Q: What does PBE give for monoclinic Mg3N2O8 in P21/c?
A: The shortest Mg–neighbor distance in the first coordination shell is 2.000 Å and the largest Mg–ligand distance in the first coordination shell is 2.167 Å.

Task: estimate the PBEsol result for monoclinic Mg5ZnO6 in C2/m.
Answer: shortest Mg–neighbor distance in the first coordination shell 2.093 Å and largest Mg–ligand distance in the first coordination shell 2.116 Å

Task: estimate the PBEsol result for Mg2CdZnO4 in C2/m.
Answer: shortest Mg–neighbor distance in the first coordination shell 2.169 Å and largest Mg–ligand distance in the first coordination shell 2.202 Å

Q: What does PBEsol give for monoclinic ordered Mg0.5Zn0.5O in C2/m?
A: The shortest Mg–neighbor distance in the first coordination shell is 2.098 Å and the largest Mg–ligand distance in the first coordination shell is 2.122 Å.

Task: estimate the PBEsol result for monoclinic MgZn2O3 in C2/m.
Answer: shortest Mg–neighbor distance in the first coordination shell 2.102 Å and largest Mg–ligand distance in the first coordination shell 2.115 Å

Task: estimate the PBEsol result for monoclinic MgSiO3 in Cm.
Answer: shortest Mg–neighbor distance in the first coordination shell 1.824 Å and largest Mg–ligand distance in the first coordination shell 2.317 Å

Task: estimate the r2SCAN result for monoclinic MgCdZnO3 in P21.
Answer: shortest Mg–neighbor distance in the first coordination shell 1.952 Å and largest Mg–ligand distance in the first coordination shell 1.986 Å

Task: estimate the PBEsol result for monoclinic MgZnSi2N4 in P21.
Answer: shortest Mg–neighbor distance in the first coordination shell 2.055 Å and largest Mg–ligand distance in the first coordination shell 2.111 Å

Q: What does PBEsol give for monoclinic ordered Mg0.125Zn0.875O in Cm?
A: The shortest Mg–neighbor distance in the first coordination shell is 1.960 Å and the largest Mg–ligand distance in the first coordination shell is 1.977 Å.

Task: estimate the PBE result for monoclinic ordered Mg0.375Zn0.625O in Pm.
Answer: shortest Mg–neighbor distance in the first coordination shell 1.963 Å and largest Mg–ligand distance in the first coordination shell 2.011 Å

Task: estimate the PBEsol result for monoclinic Mg2ZnO3 in C2/m.
Answer: shortest Mg–neighbor distance in the first coordination shell 2.091 Å and largest Mg–ligand distance in the first coordination shell 2.115 Å